beta-Si<sub>3</sub>N<sub>4</sub>, Ag replacing Si, charge -2, spin 1/2, about Cs symmetry, nucleus: Ag with 4 N at 2.04 to 2.09 Å, part of the defect and with the most spin by r²SCAN on HSE06 geometries (remark: transition-metal guests' couplings missed their lab check; the orbital term is left out, and may be large) -> isotropic hyperfine coupling constant of ¹⁰⁷Ag 56.9 MHz, (A<sub>∥</sub> − A<sub>iso</sub>)/2 for ¹⁰⁷Ag -29.0 MHz